Computed values

1. a 4-atom Cu cluster on hydroxylated monoclinic HfO2(-111), with 2.3 terminal OH and 2.3 bridging OH per nm², unreacted with the surface: HSE06+D3(BJ)//r2SCAN+rVV10 (remark: the same calculation in r2SCAN+rVV10 missed its lab check) energy of the heaped or upright form less the flat-lying form 0.77 eV
2. 6-atom Ag nanocluster on a single-layer 1T-HfS2 nanosheet, unreacted with the surface: r2SCAN+rVV10 (remark: this method missed its lab check) energy of the heaped or upright form less the flat-lying form -0.46 eV
3. Cu6/Pt(111), unreacted with the surface: RPBE (remark: the same calculation in r2SCAN+rVV10 missed its lab check) energy of the heaped or upright form less the flat-lying form 0.60 eV
4. Ti_6/Si(100)-p(2×2), clean, asymmetric dimers, unreacted with the surface: rev-vdW-DF2 (remark: the same calculation in r2SCAN+rVV10 missed its lab check; an atom lies within the surface; a larger cell may hold a lower, longer shape; rests on an intact structure that is metastable against reacting with the surface; the flat form isn't level) energy of the heaped or upright form less the flat-lying form 1.15 eV
5. a 2-atom Ru cluster on α-cristobalite SiO2(101) with 4.9 single silanols per nm², unreacted with the surface: r2SCAN+rVV10 (remark: this method missed its lab check; rests on an intact structure that is metastable against reacting with the surface; the flat form isn't level) energy of the heaped or upright form less the flat-lying form -0.04 eV
6. Mn_6 cluster on monolayer WS2, unreacted with the surface: GGA-PBEsol (remark: the same calculation in r2SCAN+rVV10 missed its lab check; the flat form isn't level) energy of the heaped or upright form less the flat-lying form -1.57 eV
7. a 2-atom Pt cluster on Cu(100), unreacted with the surface: GGA-PBEsol (remark: the same calculation in r2SCAN+rVV10 missed its lab check) energy of the heaped or upright form less the flat-lying form 2.85 eV
8. a 6-atom Ru cluster on monolayer MoS2, unreacted with the surface: r2SCAN+rVV10 (remark: this method missed its lab check; its magnetic state differs between methods; the flat form isn't level) energy of the heaped or upright form less the flat-lying form -1.88 eV
9. a 4-atom Ir cluster on W(110), unreacted with the surface: GGA-PBEsol (remark: the same calculation in r2SCAN+rVV10 missed its lab check) energy of the heaped or upright form less the flat-lying form 2.93 eV
10. Pd_5 cluster on monolayer WSe2, unreacted with the surface: r2SCAN+rVV10 (remark: this method missed its lab check) energy of the heaped or upright form less the flat-lying form -0.35 eV
11. Pt_3/GaN(10-10) (clean surface), unreacted with the surface: r2SCAN+rVV10 (remark: this method missed its lab check) energy of the heaped or upright form less the flat-lying form 0.75 eV
12. Pt_5 cluster on the clean Ta-terminated θ-TaN(0001) surface, unreacted with the surface: r2SCAN+rVV10 (remark: this method missed its lab check; the program warned about an electronic state; the slab's magnetism may be an artefact) energy of the heaped or upright form less the flat-lying form 2.74 eV
13. Sn_5/MgO(100) (clean surface), unreacted with the surface: rev-vdW-DF2 (remark: the same calculation in r2SCAN+rVV10 missed its lab check; the flat form isn't level) energy of the heaped or upright form less the flat-lying form -0.24 eV
14. 5-atom Mo nanocluster on a single-layer 1T-SnS2 nanosheet, unreacted with the surface: GGA-PBEsol (remark: the same calculation in r2SCAN+rVV10 missed its lab check; a much lower form may have been missed; a larger cell may hold a lower, longer shape; rests on an intact structure that is metastable against reacting with the surface; the flat form isn't level) energy of the heaped or upright form less the flat-lying form -0.83 eV
15. Cu3/Ta(110), unreacted with the surface: RPBE (remark: the same calculation in r2SCAN+rVV10 missed its lab check) energy of the heaped or upright form less the flat-lying form 1.57 eV
16. In6/Al(111), unreacted with the surface: r2SCAN+rVV10 (remark: this method missed its lab check; a larger cell may hold a lower, longer shape) energy of the heaped or upright form less the flat-lying form 0.57 eV
17. tin cluster (n = 4) on a bare alpha-phase Al2O3(0001) substrate, unreacted with the surface: HSE06+D3(BJ)//r2SCAN+rVV10 (remark: the same calculation in r2SCAN+rVV10 missed its lab check; the flat form isn't level) energy of the heaped or upright form less the flat-lying form 0.53 eV
18. Bi_n (n = 4) on O-precovered Ru(0001) (¼ ML O in hcp hollows, 2×2 periodicity), unreacted with the surface: r2SCAN+rVV10 (remark: this method missed its lab check; a larger cell may hold a lower, longer shape; the slab's magnetism may be an artefact) energy of the heaped or upright form less the flat-lying form 2.00 eV
19. Mo5/Rh(111), unreacted with the surface: GGA-PBEsol (remark: the same calculation in r2SCAN+rVV10 missed its lab check) energy of the heaped or upright form less the flat-lying form 1.13 eV
20. Ir_6/RuAl(110) (clean surface), unreacted with the surface: r2SCAN+rVV10 (remark: this method missed its lab check; a larger cell may hold a lower, longer shape; the slab's magnetism may be an artefact) energy of the heaped or upright form less the flat-lying form 1.29 eV
21. a 6-atom Pd cluster on bare β-Mo2N(001), unreacted with the surface: RPBE (remark: the same calculation in r2SCAN+rVV10 missed its lab check) energy of the heaped or upright form less the flat-lying form 0.92 eV
22. 2-atom Mo cluster on TiN(111), with a full layer of O in the places of the next N, and H on one O in three, unreacted with the surface: GGA-PBEsol (remark: the same calculation in r2SCAN+rVV10 missed its lab check; an idealized termination) energy of the heaped or upright form less the flat-lying form 0.43 eV
23. a 2-atom Cu cluster on β-Si3N4(10-10) with 4.5 NH2 and 4.5 NH per nm², unreacted with the surface: rev-vdW-DF2 (remark: the same calculation in r2SCAN+rVV10 missed its lab check; may include a change of the surface itself; an atom lies within the surface) energy of the heaped or upright form less the flat-lying form 0.19 eV
24. Ni_5/NiAl(110) (clean surface), unreacted with the surface: r2SCAN+rVV10 (remark: this method missed its lab check; the program warned about an electronic state) energy of the heaped or upright form less the flat-lying form 0.31 eV